Calculated properties

diamond cubic Si (space group Fd-3m), Au on Si's site next to Se on Si's site, charge +1, spin 1, about C3v symmetry, nucleus: Si with 3 Si at 2.33 to 2.34 Å and 1 Au at 2.40 Å, 2.4 Å from the atom with the most spin, mean of 3 alike; PBEsol on HSE06 geometries (remark: the ground state is unsure; the isotropic part lacks core polarization); ²⁹Si a$_{iso}$ -34.2 MHz; ²⁹Si anisotropic hyperfine parameter b (with A∥ = a + 2b) -12.0 MHz